Calculated properties

Within HSE06 on r2SCAN geometries, a Zn atom (bonded to 4 O; 2.53 Å from the defect) at interstitial H (charge -1; as a hydroxyl; nearest metals In at 2.4 Å, Zn at 2.5 Å, Ga at 2.6 Å, Zn at 2.9 Å and In at 3.0 Å) in InGaZnO4 in the amorphous state (remark: such values missed their lab check; a learned potential made the glass; the structure isn't a minimum in HSE06; it may ionize in a larger cell; metals trap two of the electrons, and in HSE06 such forms are almost never as stable as charge +1) is found to have a nuclear quadrupole coupling constant C_Q of ⁶⁷Zn of 21.7 MHz.